Calculated properties

With rVV10, we obtain for C4Br2F6Te (C2/c, #15) (P = 1.5 GPa) (remark: doubtful) a CBM effective mass of 3.71 m₀.
Calculations on InAlSi2Te6 (P312, #149) with mBJ yield a computed band-gap energy of 1.07 eV.
Calculations on C11H15CuCl2N2O2 (P1, #1) with evGW0@r2SCAN yield a computed smallest direct gap of 3.025 eV.
Calculations on B1 CdO (ε_[001] = -3%, uniaxial) with r²SCAN yield a D(E) averaged from about 0.2 eV below to about 0.2 eV above EF of 0.030 states/eV per atom, a strain energy of 5.901 meV/atom and a uniaxial tensile stress (negative in compression) of -4.995 GPa.